DFT results

| formula | space group | case | functional | remark | result |
|---|---|---|---|---|---|
| SrInAs | Pnma | electrons | r2SCAN+SOC | The undoped crystal's own electrons and holes change the coefficient by 10 μV/K or more up to 10²⁰ per cm³ at 300 K, up to 10²¹ at 600 K and up to 10²¹ at 900 K, and the second set's often at heavier doping and lower temperature too. Those values hang on the overlap, and on giving electrons and holes the same relaxation time. r2SCAN can close a real gap. HSE06 gives these bands no gap | largest ratio of power factor to scattering time at room temperature 3.8 ×10¹⁰ W/(m K² s); largest ratio of power factor to scattering time at 600 K 11 ×10¹⁰ W/(m K² s); largest ratio of power factor to scattering time at 900 K 16 ×10¹⁰ W/(m K² s) |
| Sr4N2S | Cmcm, no. 63 | - | r²SCAN | - | rms displacement of S along the a axis at 298 K 0.093 angstrom; rms displacement u_rms of S along [010] at T = 298 K 0.106 angstrom; u_rms,∥c(S, 298 K) 0.124 angstrom |